First-principles data

With a mean-field microkinetic model on rev-vdW-DF2 (worse than guessing on published processes), we obtain for ABC-type thermal ALD of Mo on Mo(110) (A = MoOCl3, B = O2, C = NH3) (doses: 10 Pa for 2 s then 100 Pa for 10 s then 100 Pa for 10 s, with 5 s purges) (remark: this model missed its lab check; saturation is unsure, as dense layers rebuild the surface; no growth of Mo, with solid MoO2 favoured; that may be false, as this functional puts deposition too far uphill) a net Mo atom uptake per ALD cycle at 100 °C of 0.00 atoms/nm², a net Mo atom uptake per ALD cycle at 200 °C of 0.00 atoms/nm², a net Mo atom uptake per ALD cycle at 300 °C of 0.00 atoms/nm² and a net Mo atom uptake per ALD cycle at 400 °C of 0.00 atoms/nm².